Calculated properties

Formula & Symmetry & Case & Theory & Remark & Result & experiment \\
\hline
Zr$_{7}$HfC$_{6}$N$_{2}$ & C2/m & - & PBEsol & - & formation energy -1.24 eV per atom & - \\
zinc telluride (ZnTe) & F-43m & (110) facet, 19.3 Å thick & r2SCAN+D3(BJ) & doubtful: it includes the strain energy of another functional's geometry & surface energy 0.46 J/m² & surface energy = 0.56 J/m² ((110) face, fracture energy, fracture experiments) \\
NbTa$_{3}$S$_{7}$Se & P3m1 & chlorine atom occupying a selenium lattice site, 1 of 4 replaced & r2SCAN+D3(BJ) & doubtful: the cells may differ in a second way, such as a distortion that only some of them made, so their differences needn't come from the stated change & density of states within about 0.4 eV of the Fermi level 0.517 states/eV per atom & - \\
TaTiGe$_{2}$Si$_{2}$ & F222 & - & r2SCAN+rVV10 & - & calculated band gap 0.00 eV & - \\
shandite-type Pb$_{2}$Ni$_{3}$Se$_{2}$ & R-3m & - & LDA & doubtful & density of states within about 0.4 eV of the Fermi level 0.512 states/eV per atom & - \\
Al$_{2}$AsPO$_{8}$ & P222 & neutral vacancy on the oxygen sublattice (next to 1 Al and 1 As), supercell size: 24 atoms, reference: pure elements & r²SCAN & doubtful: it includes the strain energy of another functional's geometry & formation energy 0.31 eV & - \\
Al$_{7}$Co & P-1 & nickel atom occupying a cobalt lattice site, 1 of 4 replaced & PBE & doubtful: it includes the strain energy of another functional's geometry & substitution energy -0.20 eV & - \\
TaNbRe2Si8 & P-1 & - & LDA & doubtful: it includes the strain energy of another functional's geometry & energy of mixing from NbReSi4 and TaReSi4 in the C2/m structure -0.208 meV/atom & - \\
NiPdGeSi(100) & Pmn2$_{1}$ & 7.0 Å thick & rSCAN & - & density of states within about 0.2 eV of the Fermi level 0.398 states/eV per atom & - \\
WVTaN$_{3}$ & P-6 & niobium atom occupying a tantalum lattice site, 25% Nb-doped & revTPSS & - & density of states within about 0.4 eV of the Fermi level 0.561 states/eV per atom & - \\
ilmenite (FeTiO$_{3}$) & - & nickel atom occupying an iron lattice site, 1 of 8 replaced & PBEsol & - & lattice constant a 5.015 Å; lattice constant c 13.86 Å; mean distance from the doped site to its 6 nearest neighbours 2.062 Å; change in volume per atom -0.131 % & - \\
NiAsSe & P2$_{1}$3 & tellurium atom occupying a selenium lattice site, 1 of 8 replaced & PBE+SOC & - & density of states within about 0.4 eV of the Fermi level 0.502 states/eV per atom & - \\
AlGa$_{2}$PAs$_{2}$ & P3m1 & neutral gallium-on-arsenic antisite (next to 4 Ga), supercell size: 24 atoms, reference: pure elements & PBEsol & doubtful & formation energy 1.70 eV & - \\
CsCl-type ruthenium aluminide(110) & - & 10.5 Å thick & PBE & - & work function 4.72 eV & - \\
ZnBeS$_{2}$(11-20) & R3m & 9.0 Å thick & PBE & - & electron affinity 3.48 eV & - \\
MoPt2Si3 & Pmc21 & neutral Mo vacancy, 24-atom cell & r²SCAN & - & mean outward shift of the defect site's first shell of neighbours -0.075 Å; largest shift of a host atom 0.145 Å & - \\